{"formula": "perovskite BaTiO3 with 7 Ca for Ba in 8 formula units", "case": "one quasi-random cell, stress-free, space group Pm, pseudocubic axes a ≤ b ≤ c", "xc": "DFT (PBEsol)", "remark": "the same calculation in PBEsol on the r2SCAN+rVV10 structure missed its lab check", "optical dielectric constant ε_opt (E ∥ a)": 6.01, "high-frequency dielectric constant along b": 5.66, "ε∞ (E ∥ c)": 5.73}
{"formula": "rhombohedral ZnInGaO4", "sg": "No. 160", "case": "boron substituting for gallium (B_{Ga}), ordered model, charge +2, B relaxed off the site, no free-carrier scattering, 1e20 defects/cm³, averaged over directions", "xc": "PBEsol (partly with r²SCAN force constants) + T-matrix and Boltzmann transport", "remark": "the same calculation in r2SCAN missed its lab check on dopants that give free carriers; the defect's scattering is probably a little low; the real, disordered material conducts heat much less well", "lattice thermal conductivity at 300 K with defect scattering from force-constant changes only [W/m·K]": 15.5}
{"formula": "Ir interstitial in a-Ta50N32O18", "case": "relaxed from the largest voids, mean over sites", "xc": "PBEsol on r²SCAN geometries", "remark": "not checked against measurements; a learned potential made the glass; the glass settled further at some sites", "dissolution energy relative to bulk Ir [eV]": 0.80}
{"formula": "cubic Cu", "sg": "No. 225", "case": "substitutional-interstitial Ta-C pair (Ta on the Cu site), 108-site supercell", "xc": "RPBE on rescaled r²SCAN geometries", "remark": "not checked against measurements", "binding energy of the lowest-energy configuration found (positive = attractive) [eV]": 0.978}
{"formula": "cubic Si", "sg": "No. 227", "case": "in tension along [111], other stresses relaxed", "xc": "r2SCAN meta-GGA", "elastic strain energy per atom under a tensile strain of 1% [meV per atom]": 1.2, "elastic strain energy per atom under a tensile strain of 2.5% [meV per atom]": 7.4, "elastic strain energy per atom under a tensile strain of 5% [meV per atom]": 28.8, "elastic strain energy per atom under a tensile strain of 7.5% [meV per atom]": 62.8, "elastic strain energy per atom under a tensile strain of 10% [meV per atom]": 107.7, "elastic strain energy per atom under a tensile strain of 12.5% [meV per atom]": 161.4}
{"formula": "the gas-phase reaction Ga(iPr)3 + NH3 → Ga(iPr)2(NH2) + C3H8", "xc": "r²SCAN-D4//PBE0-D3(BJ)", "remark": "not checked against measurements", "reaction enthalpy change, ΔH_rxn (298 K) [kJ/mol]": -78.9}
{"formula": "the gas-phase dissociation RhMe(CO)3⁺ → Rh(CO)3 + CH3⁺", "xc": "ωB97M-V//ωB97X-D3(BJ)", "remark": "not checked against measurements", "D(0 K) [eV]": 4.10}
{"formula": "H-free amorphous silicon oxycarbide with 9 at.% C (Si42C10O64 model)", "case": "one CH4 molecule, at one cell's bottleneck, in a ring of 10 Si, 1 C and 9 O atoms, centred 2.34 Å from the nearest atom of the undisturbed glass, closest contact H to O 2.04 Å", "xc": "transition-state theory on r²SCAN+rVV10", "remark": "not checked against measurements; the glass is a bond-switching model; uncertain by an order of magnitude or more; a real film may be far more permeable", "cell-specific log10 permeability (mol/(m s Pa), dilute gas, T = 200 °C)": -29.2, "cell-specific log10 permeability (mol/(m s Pa), dilute gas, T = 400 °C)": -25.1, "cell-specific log10 permeability (mol/(m s Pa), dilute gas, T = 900 °C)": -20.7}
{"formula": "gaseous SiBr(OMe)3", "case": "name: bromotrimethoxysilane", "xc": "ωB97X-D3(BJ)", "zero-point energy correction [eV]": 3.571}
{"formula": "amorphous indium gallium oxide with an atomic In:Ga ratio of 1:1", "case": "O atom (bonded to 1 In and 2 Ga; to 2 In without the defect; 2.24 Å from the defect) at interstitial H (charge -1; as H on metal; nearest metals In at 1.7 Å, In at 2.0 Å, Ga at 3.2 Å, Ga at 3.5 Å and In at 3.5 Å)", "xc": "r2SCAN meta-GGA", "remark": "such values missed their lab check; a learned potential made the glass; usually not the lowest form at this charge; includes a lasting rearrangement of the glass", "¹⁷O QCC (C_Q) [MHz]": 5.17, "ηQ": 0.31}
{"formula": "gaseous SiFBr2⁺", "case": "singlet, cation of: dibromofluorosilyl radical", "xc": "ωB97X-D3(BJ)", "zero-point energy correction [eV]": 0.167}
{"formula": "borophosphosilicate glass with three B and two P to 14 Si (modelled as Si28B6P4O75)", "case": "reaction P=O + NH3 → P(NH2)-OH of one molecule with one P=O bond, lowest found in a search over such bonds", "xc": "rev-vdW-DF2 on r²SCAN+rVV10 geometries", "remark": "barely checked against measurements; the glass is a bond-switching model; probably about 0.2 eV too low, to judge by coupled cluster on molecules", "transition-state energy relative to the gas-phase molecule and pristine glass [eV]": 0.86}
{"formula": "a-SiO2 with a surface OH coverage of 4.1 per nm²", "case": "reaction O-H* + HfCp(NMe2)3 → O-Hf(C5H5)(NMe2)2* + HNMe2 (HfCp(NMe2)3 = (cyclopentadienyl)tris(dimethylamido)hafnium) at a full inhibitor layer of pivalic acid (bound by tBuCOOH + OH* → C5H9O2* + H2O; 2.8 per nm²), less one molecule per cell,, 1.45 nm² cell", "xc": "rev-vdW-DF2//r²SCAN+rVV10", "remark": "not checked against measurements; one patch of a glass that a learned potential made; the slab has a lower form", "reaction energy from the separated reactants to the adsorbed products [eV]": -0.17}
{"formula": "monolayer BN on a polar monolayer of α-In2Se3-type Al2Se3", "case": "√7×√7 on √3×√3 cells, rotated by 11°, the polar layer strained to fit, the polar layer's dipole away from BN, which lies on its sixfold side", "xc": "optB86b-vdW", "remark": "not checked against measurements", "vacuum-aligned VBM (upper-side vacuum) [eV]": -5.983, "EC − E_vac,top [eV]": -4.925}
{"formula": "gaseous Ga2(C6H12NO)2(Me)4 in the saturated vapor over solid Ga2(C6H12NO)2(Me)4 (C6H12NO has SMILES CC([O-])=NC(C)(C)C)", "case": "molecular crystal, space group P-1, hypothetical packing copied from the Al analogue", "xc": "r²SCAN-D4//rev-vdW-DF2", "remark": "the same calculation in rev-vdW-DF2 missed its lab check on differences between like compounds; melting and decomposition are ignored; this method overstates metal-organics' vapor pressures, on average over tenfold; a free molecule has an imaginary mode", "molar fraction at a saturation vapour pressure of 1 Torr": 0.00081}
{"formula": "cubic GaSb", "sg": "No. 216", "case": "shear displacement of 1/2[1-10] across the (111) slip plane, in the shuffle set, with 10×10²⁰ free holes per cm³", "xc": "PBEsol on r²SCAN geometries", "remark": "not checked against measurements", "unstable SFE with out-of-plane relaxation only [mJ/m²]": 862}
{"formula": "an isolated pair of neutral Zn and Lu atoms", "case": "lowest electronic state found, positive if the Lu end is positive", "xc": "scalar-relativistic r²SCAN", "electric dipole moment μ(r = 0.35 Å) [D]": -1.59, "electric dipole moment μ(r = 0.4 Å) [D]": 2.15, "electric dipole moment μ(r = 0.45 Å) [D]": 2.18, "electric dipole moment μ(r = 0.5 Å) [D]": 1.55, "electric dipole moment μ(r = 0.6 Å) [D]": 3.05, "electric dipole moment μ(r = 0.7 Å) [D]": 3.64}
{"formula": "*AlH(CH3)2F → *AlH(CH3)F + *CH3 on the Al-terminated (110) facet of Al3Ti", "xc": "optB88-vdW//rev-vdW-DF2", "remark": "the same calculation in rev-vdW-DF2 missed its lab check", "energy barrier for the surface reaction from the adsorbed initial state [eV]": 0.35}
{"formula": "*Nb(CH3)2Cl → *Nb(CH3)Cl + *CH3 on the Si-terminated (10-12) facet of NbSi2", "xc": "rev-vdW-DF2", "remark": "this method missed its lab check; the surface itself rearranges", "energy barrier for the surface reaction from the adsorbed initial state [eV]": 0.42}
{"formula": "bare Ru(0001)", "case": "reaction [C6H17N2Si]* + Ru(C6H6)(chd) → [C6H17N2Si]Ru(C6H6)* + chd (Ru(C6H6)(chd) = (benzene)(1,3-cyclohexadiene)ruthenium) at a full inhibitor layer of bis(dimethylamino)dimethylsilane (bound by SiMe2(NMe2)2 → SiC6H17N2* + ½ H2; 1.9 per nm²), 1.57 nm² cell, gas at 10 Pa", "xc": "transition-state theory on optB88-vdW//r²SCAN+rVV10", "remark": "not checked against measurements; from a constrained structure, not a true saddle; the true top may be higher; with estimated vibrations", "base-10 logarithm of the unimolecular rate constant from the adsorbed state in s⁻¹ at 250 °C": -12.9}
{"formula": "AlH2(N(CH3)2)(ads) on Mo(110)", "xc": "rev-vdW-DF2", "nearest-neighbour Al_ads–Mo_surf distance [angstrom]": 2.57, "nearest-neighbour N_ads–Mo_surf distance [angstrom]": 2.39, "nearest-neighbour H_ads–Mo_surf distance [angstrom]": 1.85, "internal Al-N bond length of the adsorbate [angstrom]": 1.90, "internal C-N bond length of the adsorbate [angstrom]": 1.47, "internal Al-H bond length of the adsorbate [angstrom]": 1.79}
{"formula": "AlMe2(OiPr) adsorbed on bare Ni(111)", "case": "coverage 1.20 per nm², intact", "xc": "r²SCAN+rVV10", "remark": "at best metastable, as a reacted form is lower in r2SCAN+rVV10", "total Bader charge summed over the adsorbate atoms, net of nuclear charge [e]": 0.39, "adsorption-induced work function change [eV]": -0.66, "magnitude of the net Hirshfeld spin moment on the adsorbate [μB]": 0.03}
{"formula": "a-Al2O3 with a surface OH coverage of 7.2 per nm²", "case": "reaction [C2H3O2]* + AlMe3 → Me* + [C2H3O2]AlMe2* (AlMe3 = trimethylaluminium) at a full inhibitor layer of acetic acid (bound by AcOH + OH* → C2H3O2* + H2O; 5.4 per nm²), less one molecule per cell,, 1.11 nm² cell", "xc": "r²SCAN+rVV10", "remark": "not checked against measurements; a chelated product may be lower; one patch of a glass that a learned potential made; other bonds change too; the reference layer relaxed to a lower form; the slab has a lower form", "reaction energy from the separated reactants to the adsorbed products [eV]": -0.40}
{"formula": "Al-doped polar orthorhombic HfO2 (Pca2₁) with Al on 6.25% of cation sites and charge-compensating vacancies on 1.56% of O sites", "case": "(111) film at -1% biaxial strain, one quasi-random Hf30Al2O63 cell, single domain, axis 1 the long one and 3 along the polarization as counted from fluorite", "xc": "r2SCAN meta-GGA", "remark": "not checked against measurements", "e33 piezoelectric coefficient [C/m²]": -1.47, "e31 piezoelectric coefficient [C/m²]": -1.63, "e32 piezoelectric coefficient [C/m²]": -1.65, "e15 piezoelectric coefficient [C/m²]": -0.27, "e24 piezoelectric coefficient [C/m²]": 0.83}
{"formula": "pristine RuAl (110) facet", "case": "N atom (in C2H7NSi; bonded to 2 C and Si, and to Al of the surface) of reacted SiH3(NMe2) (split into C2H7NSi (on Al and Ru) and 2 × H (on Ru)), coverage 1.00 per nm²", "xc": "r²SCAN on r²SCAN+rVV10 geometries", "remark": "other products may be lower", "net Bader charge of the nitrogen atom in the ground state [e]": -1.61, "final-state partial charge on N from Bader analysis, including the charge of the core hole [e]": -1.37, "gain in QTAIM electron population of the adsorbate due to the core hole (exaggerates the charge transfer)": 0.66}
{"formula": "defect complex of an oxygen vacancy and an added nitrogen atom near the a-Al2O3/a-InGaZnO4 heterointerface", "case": "2.5 Å into the amorphous InGaZnO4 from interface 2", "xc": "HISS", "remark": "one site in one model; includes a wider rearrangement of the stack; an unsure charge correction; the same calculation in HSE06 missed its lab check", "thermodynamic transition level ε(+3/+2) relative to the valence band maximum of amorphous InGaZnO4 [eV]": 1.80}
{"formula": "LaF3(0001)", "case": "reaction La(CH3CN)* + 3 F* → La vacancy + LaF3(CH3CN)(g) at a top La atom (originally bonded to 9 F), 1.33 nm² cell", "xc": "r²SCAN+rVV10", "remark": "not checked against measurements", "E_des of the etch product [eV]": 6.09}
{"formula": "rutile SnO2", "sg": "P42/mnm", "case": "Sb on Sn's site, charge +1, no free-carrier scattering, 1e20 defects/cm³", "xc": "HSE06 (partly with r²SCAN force constants) + T-matrix and Boltzmann transport", "remark": "the same calculation in r2SCAN missed its lab check on dopants that give free carriers; the defect's scattering is probably a little low", "κL (⊥ c, 300 K) [W/m·K]": 39.2, "lattice thermal conductivity along the c axis at 300 K [W/m·K]": 58.7}
{"formula": "zinc-blende GaP", "sg": "F-43m", "case": "interstitial Mo", "xc": "r2SCAN meta-GGA", "r_min(Mo–Ga), charge state q = +2 [angstrom]": 2.52, "r_min(Mo–Ga), charge state q = +1 [angstrom]": 2.49, "r_min(Mo–Ga), charge state q = 0 [angstrom]": 2.48}
{"formula": "amorphous indium zinc oxide with an atomic In:Zn ratio of 1:3", "case": "O atom (bonded to 2 In and 2 Zn; to 3 In and 1 Zn without the defect; 2.83 Å from the defect) at an O vacancy (charge +2; the missing O was bonded to 2 In and 2 Zn; nearest metals In at 1.6 Å, Zn at 2.8 Å, In at 2.8 Å, Zn at 3.2 Å and Zn at 3.2 Å)", "xc": "r2SCAN meta-GGA", "remark": "not checked against measurements; a learned potential made the glass; includes a lasting rearrangement of the glass; without the cell's charged background, about 0.2 eV higher per unit of positive charge; with the core hole its sign may differ", "initial-state O 1s core-level shift (CLS) from the mean O binding energy in the defect-free film [eV]": 0.13, "O 1s binding energy shift without final-state effects, relative to the same atom in the absence of the defect [eV]": 0.17}
{"formula": "reaction AlH2(dmap)* → AlH(dmap)* + H* on Al/Ni-terminated NiAl(110)", "case": "dmap: 1-dimethylamino-2-propoxide", "xc": "harmonic transition-state theory on optB88-vdW//rev-vdW-DF2", "remark": "the same calculation in rev-vdW-DF2 missed its lab check on barriers", "log₁₀ of the forward rate constant kf (s⁻¹) at 200 °C": 10.8, "log₁₀ of the forward rate constant kf (s⁻¹) at 300 °C": 11.1, "log₁₀ of the forward rate constant kf (s⁻¹) at 400 °C": 11.3, "log₁₀(k_−1/s⁻¹), reverse step, per site with θ = 1 for each reacting adsorbate, T = 300 °C": 9.4, "base-10 logarithm of the reactive sticking coefficient at 300 °C": 0.0}
{"formula": "dimerized Si0.5Ge0.5(100)-(2×1) with all dimer atoms singly capped by hydrogen", "case": "etch step (*Ge)(*Si)SiF2 + HF(g) → (*Ge)SiF3 + *SiH (HF breaking the Si-Si back bond; once the site has reacted with 1 HF), at the Si that starts bonded to F at 1.60, F at 1.61, Si at 2.35 and Ge at 2.39 Å, whose 2.35 Å bond breaks, 1.22 nm² cell", "xc": "r²SCAN+rVV10", "remark": "one random arrangement of the alloy", "bond length d_Si–F in the product for the bond formed in the reaction [angstrom]": 1.58, "bond length d_Si–H in the product for the bond formed in the reaction [angstrom]": 1.49}